Simulation summary

Within rev-vdW-DF2, the band of the O-H stretch of OH bonded to Hf (the 3rd highest in wavenumber of 3 such; one mode per cell) at the reacting site before the step Hf-O-H* + SiCl4 → Hf-O-SiCl3* + HCl (earlier: HfCl4 binds at O-H and loses Cl as HCl, then H2O replaces the grafted group's Cl with OH, releasing HCl (three times)) on SiO2(101) (α-cristobalite, 4.9 single silanols/nm²) (cell area 1.6 nm²) (remark: not checked against measurements) is found to have an integrated IR absorption intensity per cell, polarised along the surface normal of 18 km/mol.
The band of the rock of NH2 bonded to Si (one mode per cell) at the reacting site after the step NH3(g) → NH2* + H* (at the two atoms of one dimer (bare Si and bare Si)) on clean 2×1-reconstructed Si(001) surface (cell area 2.4 nm²) was studied in r2SCAN+rVV10 (remark: not checked against measurements; this method's intensities are noisy on Si and Ge, and weak ones by twofold or more; the product may have lower forms), where its integrated IR absorption intensity per cell, polarised along the surface normal equals 0.4 km/mol.